compound; symmetry; case; method; remark; substitutional energy [eV]
Hg2ZnTe3; P1; Sb-for-Te substitution (SbTe) (site 5 of 6), 1 in every 12 substituted; PBE+D3; doubtful: it includes the strain energy of another functional's geometry; 1.03
Nb5C2N3; P-6m2; Cl-for-C substitution (ClC), 1 in every 8 substituted; PET-MAD-S 1.6 (machine-learned potential); -; 0.45
Ta2W2CN3; Cmm2; Hf substituting for W, 1 in 8; PBEsol; doubtful: it includes the strain energy of another functional's geometry; -2.97
rocksalt AlAs; -; Se-for-As substitution (SeAs), 1 in every 27 substituted; PBEsol; doubtful; -0.93
CaHgGeSe3; P-6; Ga substituting for Ge, 1 in 6; r2SCAN; -; -0.86
TaMo3S8; P-6m2; P-for-S substitution (PS) (site 1 of 4), 1 in every 24 substituted; PET-MAD-S 1.6 (machine-learned potential); doubtful: it includes the strain energy of another functional's geometry; 2.03
Ga4As3P; P-43m; Sb-for-P substitution (SbP), 1 in every 4 substituted; PBE; doubtful: it includes the strain energy of another functional's geometry; 0.57
Mg3Zn2O5; R-3m; N-for-O substitution (NO) (site 3 of 3), 1 in every 20 substituted; PBEsol; -; 5.03